DFT results

RPBE gives Ar at the Σ17 (530)[001] symmetrical tilt grain boundary in body-centred cubic Mo (solute coverage of one atom per 0.87 nm²) (remark: only its sign in r2SCAN was checked against measurements) a solute-induced change in the work of separation per solute atom in the Rice-Wang model, lowest-energy site on either fracture surface (negative = embrittling) of -6.55 eV.
r2SCAN with semicore states gives a Ga atom (bonded to 5 O at 1.90 to 1.98 Å) in non-crystalline In-Ga oxide of metal composition In:Ga = 1:5 (quenched, defect-free, sample ID 6) (remark: such values missed their lab check; a learned potential made the glass) a ⁷¹Ga quadrupolar coupling constant C_Q of 14.1 MHz.
rev-vdW-DF2//r2SCAN+rVV10 gives the ligand transfer F* + TiCl4 → Cl* + TiFCl3, which hands Cl to a top In atom (originally bonded to 6 F; already with 2 Cl in place of as many F) on (01-12) InF₃ surface (A = 1.17 nm² per surface cell) (remark: r2SCAN+rVV10 missed its lab check on barriers; a higher saddle may lie on the way; a lower path may exist; no saddle was found; the ligand ends on another atom) a max_(i<j) (E_j − E_i) along the reaction path, including desorption of 1.25 eV.
BEEF-vdW on rev-vdW-DF2 geometries predicts that an ordered monolayer of the carboxylic acid C7H6O2 (R-COOH → RCOO* + ½ H2, R = phenyl) on bare Re(0001) substrate (remark: not checked against measurements; a small difference, which magnifies errors; at one density or more, a ring has leant over, and binds through its carbons) has an incremental reaction energy per added molecule (3.81 → 4.36 nm⁻², negative if exothermic) of 0.9 eV and an incremental reaction energy per added molecule (4.36 → 5.08 nm⁻², negative if exothermic) of -4.2 eV.